alpha-P4S3 was studied in r²SCAN-L, where its ΔEf equals -0.2 eV per atom. Experimentally, it has a formation enthalpy of -155 kJ/mol (298 K, relative to red phosphorus). Within HSE06+D3, K2NiF4-type O4RuSr2 is found to have a ΔEf of -2.3 eV per atom. B6K (Pm-3m, #221) was studied in optB86b-vdW, where its ΔEf equals -0.1 eV per atom. Within RPA, hexagonal Laves phase CaMg2 (structure from r2SCAN relaxation) is found to have a ΔEf of -0.1 eV per atom. In experiments on it, the formation enthalpy is -40.2 kJ/mol (Laves phase, 298 K, Sn solution calorimetry). Ag2BaS4Sn (I222, #23) was studied in hybrid DFT (HSE06), where its ΔEf equals -0.9 eV per atom. I3PbTl (Cmcm, #63) was studied in HSE06, corrected for spin-orbit coupling, where its ΔEf equals -0.6 eV per atom. Within B3LYP, lacunar spinel GaNb4S8 is found to have a ΔEf of -1.2 eV per atom. CaP2Zn2 (P-3m1, #164) was studied in PBE0, where its ΔEf equals -0.8 eV per atom.